trigonal Rb2KIrCl6 in P-3m1, No. 164 by r2SCAN+rVV10 → computed bandgap 2.40 eV
Y3ScS4 in Cmmm by r2SCAN → ρλ product along the least favorable axis 10.9 ×10⁻¹⁶ Ω m²
Rb3Tm(BO3)2 in P-3m1 by HSE06 (remark: 4f levels left out) → computed smallest direct band-gap energy Eg,dir 4.34 eV
trigonal AgNbWO6 in P-31c, No. 163 by r2SCAN → Bader partial charge averaged over Ag sites 0.84 e, Bader partial charge averaged over Nb sites 2.85 e, Bader partial charge averaged over W sites 3.10 e, Bader partial charge averaged over O sites -1.13 e
cubic Fe3Ge in Fm-3m, No. 225 by r2SCAN → reflectivity at 450 nm 51 %, reflectivity at 550 nm 63 %, reflectivity at 633 nm 62 %, reflectivity at 650 nm 63 %
monoclinic Tl2UV2S6 in C2/m, No. 12 by r2SCAN → conduction-band effective mass along b 1.9 mₑ, electron effective mass along [101] 2.2 mₑ, electron effective mass at 13° from [10−1] 12 mₑ
monoclinic K2CrNpTe4 in P2/m, No. 10 by r2SCAN+rVV10 → mean Bader basin volume V_Bader of K 22.5 Å3, mean Bader basin volume V_Bader of Cr 13.8 Å3, mean Bader basin volume V_Bader of Np 23.3 Å3, mean Bader basin volume V_Bader of Te 45.8 Å3
rhombohedral LaPdPt2 in R-3m, No. 166 by r2SCAN → 5d-projected electron count per La site in the occupied bands 2.0, occupied La 5d band center relative to the Fermi level -3.28 eV, 4f-projected electron count per La site in the occupied bands 0.2, occupied La 4f band center relative to the Fermi level -2.47 eV, 4d-projected electron count per Pd site in the occupied bands 9.3, occupied Pd 4d band center relative to the Fermi level -2.91 eV